When rhombohedral Na3NpPu3S8 [R-3m] is calculated with r2SCAN+rVV10, the mean atomic volume is 24.8 Å^3/atom.
We ran DFT (r2SCAN) on orthorhombic Ga3GeLa2 [Fmmm] and found that its average Bader volume of La is 24.1 Å³, its average Bader volume of Ga is 22.4 Å³ and its average Bader volume of Ge is 25.6 Å³.
We ran DFT (r2SCAN) on K2SrHgF8 [P2/m] and found that its electron mass parallel to the b-axis is 11 m_e, its effective mass m_n* for electrons 15° away from the c axis is 11 m_e and its CB effective mass m_e* at 15° from the a* direction is 35 m_e.
We ran DFT (r2SCAN) on MnNi2Pt [I-4m2] and found that its shortest Mn–Ni distance is 2.60 Å and its shortest Ni–Pt distance is 2.60 Å.